The (110) surface of monoclinic W6C5 (C2/m) (t_film = 8.7 Å) was studied in DFT-PBEsol, where its calculated band gap equals 0.0 eV.
Within MACE-MPA-0+D3(BJ) (machine-learned potential), monoclinic W4S3O5 (Cm) is found to have a lowest Γ-point phonon frequency excluding acoustic modes (imaginary reported as negative) of 62.96 1/cm.
A neutral vacancy on the As sublattice (next to 2 Al and 2 Ga) in orthorhombic Ga2AlAs2Sb (Imm2) (30 atoms per supercell, pure elements as reference) was studied in DFT-PBEsol, where its energy of formation equals 3.4 eV.
Within DFT (LDA), I replacing Se (site 1 of 2) in monoclinic ordered GeS0.25Se0.5Te0.25 (Pm) (1 out of 8) is found to have a calculated largest E_g near the Fermi energy of 0.460 eV and a calculated E_LUMO − E_HOMO of 0.000 eV.
The (110) surface of zinc blende Si0.5Ge0.5 (H-terminated 4.0 Å slab) was studied in DFT-PBE, where its IP equals 5.0 eV.
Within DFT-r2SCAN, the (11-20) surface of hexagonal La2SSe2 (P-6m2) (t_film = 4.6 Å) is found to have an IP of 4.8 eV.
trigonal Co2RuAl3 (P-3m1) was studied in PW91 (remark: doubtful: it includes the strain energy of another functional's geometry), where its energy of mixing ΔE_mix (reference states: RuAl and CoAl, both in space group Pm-3m) equals -16.70 meV/atom.
The (10-10) surface of trigonal Co2NiSi6 (P-3m1) (t_film = 9.9 Å) was studied in DFT-PBE (remark: doubtful), where its density of states within about 0.2 eV of the Fermi energy equals 0.394 states/eV per atom.